First-principles data

## PdPtAg(013) surface [Imm2, no. 44]
r2SCAN results
specific surface energy: 1.31 J m⁻²

## Nb3Os2CuSn3(10-10) surface [P-62m, no. 189]
r2SCAN results
specific surface energy: 1.26 J m⁻²

## CsPaO3(100) surface [Pm-3m, no. 221], differently terminated
r2SCAN results
remark: may be polar
specific surface energy: 1.19 J m⁻²

## TlHfSe2 [P-3m1], (0001) surface
r²SCAN+rVV10 results
specific surface energy: 0.38 J m⁻²

## CsRh2TlPb5(001) surface [Cmmm, no. 65]
PBE results
specific surface energy: 0.18 J m⁻²

## LiMgPtSn(110) surface [F-43m, no. 216]
r²SCAN+rVV10 results
specific surface energy: 1.10 J m⁻²

## LiZnVS4(001) surface [I-4, no. 82]
r²SCAN+rVV10 results
specific surface energy: 0.39 J m⁻²

## Ag2HfBr6 [R-3], (01-12) surface
r²SCAN+D4 results
specific surface energy: 0.16 J m⁻²

## LaAlN2(01-12) surface [P3121, no. 152]
r²SCAN+rVV10 results
specific surface energy: 1.90 J m⁻²

## YAuSi [P63mc], (10-13) surface
PBE results
specific surface energy: 1.19 J m⁻²

## BaSi2P2ON6(100) surface [Pmn21, no. 31], differently terminated
r2SCAN results
specific surface energy: 1.25 J m⁻²

## MgZn2-type ThTc2(0001) surface
PBE results
specific surface energy: 1.73 J m⁻²

## ZrVP [Pnma], (110) surface
r2SCAN results
specific surface energy: 2.34 J m⁻²

## LaNi(210) surface [Pm-3m, no. 221], nonmagnetic calculation
r2SCAN results
remark: perhaps lowered by a distortion
specific surface energy: 0.86 J m⁻²

## Ta5As4(110) surface [I4/m, no. 87]
r2SCAN results
specific surface energy: 1.04 J m⁻²

## Ba2Bi [I4/mmm], (101) surface
r²SCAN+rVV10 results
specific surface energy: 0.52 J m⁻²